First-principles data

| Formula | Functional | Overall single-axis fraction of the VBM spin texture (HSE06) [%] | Valence-band-edge valley splitting calculated with HSE06 [meV] | HSE06 Rashba fraction of the VBM spin texture [%] |
|---|---|---|---|---|
| rhombohedral lanthanum tungsten nitride | HSE06 with spin-orbit coupling | 99 | 0.000 | 53 |